Calculated properties

formula, space group, case, method, remark, result
low-k organosilicate glass (SiCOH) with a 1:3 CH3:Si ratio (Si30C10O55H30 supercell), -, "one CO molecule, at one cell's lowest site, centred 3.03 Å from the nearest atom of the undisturbed glass, closest contact C to H 2.91 Å", r²SCAN+rVV10, not checked against measurements; the glass is a bond-switching model, "solution energy (from the free gas, negative if bound) -0.24 eV; zero-point correction to the solution energy 0.02 eV"
second transition state in the aqueous cleavage of the Si-N bond of Si(OH)3-NH2 (a cluster model of silicon nitride) by water, -, "4 further explicit waters, in pure water, associative path; at this point: 2 H transfers", B3LYP-D4/C-PCM, -, Si-N distance (bond to the leaving group) 1.949 Å; magnitude of the imaginary frequency 792 cm-1
(Sc_Ga)₂ complex at the 180° domain wall lying in the (10-10) plane of wurtzite GaN, -, "the zigzag inversion boundary IDB*, charge 0, defect at (0.333, 0.667, 0) and (-0.333, 0.333, -0.5) of the non-polar parent's cell, one defect per 99 Å² of wall", r²SCAN+rVV10, not checked against measurements, binding energy to the wall (positive if they attract) 0.237 eV; size of its energy difference between the two domains 0.000 eV
the Σ49 (853)[-111] symmetric tilt grain boundary in fcc Ir, -, -, RPBE, not checked against measurements, work of separation 3.69 J/m²
reaction MoCp2Cl2* + Al* → MoCp2Cl* + AlCl* on Mo(110), -, -, RPBE//rev-vdW-DF2, this method puts whole depositions too far uphill, reaction energy (each species adsorbed separately) -2.62 eV
gas-phase reaction SiH2Br2 + HF → SiHFBr2 + H2, -, -, r²SCAN-D4//PBE0-D3(BJ), -, reaction enthalpy at 298 K -132.5 kJ/mol
the reaction HCN* → CN* + H* on Si/Ti-terminated Ti5Si3(0001), -, -, harmonic transition-state theory on rev-vdW-DF2, this method missed its lab check on barriers; the program warned about an electronic state, "log10 of the forward rate constant in s⁻¹ (200 °C) -4.1; log10 of the forward rate constant in s⁻¹ (300 °C) -1.0; log10 of the forward rate constant in s⁻¹ (400 °C) 1.2; log10 of the backward rate constant in s⁻¹ (300 °C, per site at unit coverages) -3.0; log10 of the reaction probability per collision from the gas (300 °C) 0.0"
C, Fd-3m, "H on C's site, charge +1, H relaxed off the site, no free-carrier scattering", HSE06 (partly with r²SCAN force constants) + T-matrix and Boltzmann transport, "the same calculation in r2SCAN missed its lab check on dopants that give free carriers; from a small supercell, whose images affect the defect strongly", threshold defect concentration (lowering the lattice thermal conductivity at 300 K by 10%) 1.8e+18 cm⁻³; threshold defect concentration (lowering the lattice thermal conductivity at 300 K by 50%) 2.4e+19 cm⁻³
a-InGaZnO (In:Ga:Zn = 2:1:1), -, "O atom (bonded to 3 In and 1 Zn; to 2 In and 1 Zn without the defect; 3.70 Å from the defect) at an O vacancy (charge +2; the missing O was bonded to 1 In, 1 Ga and 1 Zn; nearest metals Ga at 2.1 Å, Zn at 2.1 Å, In at 2.3 Å, In at 3.7 Å and In at 3.8 Å)", LAK on r²SCAN geometries, such values missed their lab check; a learned potential made the glass, quadrupole coupling C_Q of ¹⁷O 4.65 MHz
single Mo vacancy in suspended monolayer 2H-MoS2 subjected to 2% equibiaxial tension, -, -, r²SCAN+rVV10 + SOC, such values missed their lab check, transition level above valence band (-1/-2) 1.67 eV; transition level below conduction band (-1/-2) -0.38 eV; transition level relative to the vacuum level (-1/-2) -4.34 eV
a-SiO2 slab with 4.1 surface OH per nm², -, "inhibitor layer of isopropanol (bound by iPrOH → C3H7O* + H*, opening a bond of the surface), 1.45 nm² cell", rev-vdW-DF2//r²SCAN+rVV10, r2SCAN+rVV10 missed its lab check on layers' densities and losses; one more molecule would fit; one patch of a glass that a learned potential made; sensitive to the site; the slab has a lower form; this layer may not form, saturation coverage (until sites run out or further molecules gain over 0.7 eV less than the first) 1.4 molecules per nm²
the aqueous cleavage of the Si-N bond of Si(NH2)2(OH)-NHSiH3 (a cluster model of silicon nitride) by water (helped by NH3), -, "3 further explicit waters, etchant at 1 mol/L, associative path", ωB97M-V/SMD//B3LYP-D4, this method missed its lab check; the change with temperature is unreliable; ωB97M-V's Si-N barriers are far below those from measured etch rates, "Gibbs energy barrier at 80 °C (largest rise from the reactants or any minimum reached first) 69.8 kJ/mol; log10 of the Eyring rate per bond in s⁻¹ (80 °C, 1 mol/L of etchant) 2.5"
"reactant complex (RC) for TiBr4 + (CH3)2NNH2 → Ti(CH3N(CH3)NH)Br3 + HBr (protolysis, gas phase)", -, singlet, ωB97X-D3(BJ), -, H-Br distance (bond that the reaction forms) 2.75 Å; H-Br Mayer bond order (bond that the reaction forms) 0.00
RhCl(CO)2 adsorbed on Rh(211), -, -, optB88-vdW//rev-vdW-DF2, "the same calculation in rev-vdW-DF2 missed its lab check on binding energies; some starts fell apart, so it may be short-lived", harmonic free energy of adsorption at 10 Pa (200 °C) -2.94 eV; harmonic free energy of adsorption at 10 Pa (300 °C) -2.67 eV; harmonic free energy of adsorption at 10 Pa (400 °C) -2.40 eV
gaseous ZrCl(OH), -, name: chloro(hydroxo)zirconium, binary-encounter-Bethe (BEB) theory on Hartree-Fock orbitals with an ωB97M-V threshold, not checked against measurements; its ionization threshold is unsure; Hartree-Fock's electronic state may differ from DFT's; a ground state's spin is unsure, total electron-impact ionization cross section at 50 eV 9.64 Å²; total electron-impact ionization cross section at 70 eV 9.97 Å²; total electron-impact ionization cross section at 100 eV 9.59 Å²; total electron-impact ionization cross section at 200 eV 7.54 Å²; total electron-impact ionization cross section at 500 eV 4.42 Å²; total electron-impact ionization cross section at 1000 eV 2.68 Å²
a-Ta2O5 slab with 4.7 surface OH per nm², -, "reaction O-[C5H13O2Si]* + Hf(NMe2)4 → O-Hf(NMe2)3* + [C5H13O2Si]NMe2 (Hf(NMe2)4 = tetrakis(dimethylamido)hafnium) at a full inhibitor layer of trimethoxy(propyl)silane (bound by Si(nPr)(OMe)3 + H* → SiC5H13O2* + CH4O; 1.6 per nm²), 1.27 nm² cell", r²SCAN+rVV10, an unconfirmed saddle; one patch of a glass that a learned potential made; the slab has a lower form, reacting Si-N distance at the transition state 1.82 Å; reacting Hf-O distance at the transition state 2.40 Å; reacting Si-O distance at the transition state 2.29 Å; reacting Hf-N distance at the transition state 2.33 Å